Simulation summary

| compound | symmetry | functional | remark | result |
|---|---|---|---|---|
| orthorhombic Mo₂Co₃Pt₃ | Pmmm, orthorhombic | r²SCAN | doubtful: it includes the strain energy of another functional's geometry | ΔEf 0.00 eV atom⁻¹ |
| tetragonal Fe₂Pd₃ | I4/mmm, tetragonal | PBEsol | - | magnetic moment 1.46 μB/atom |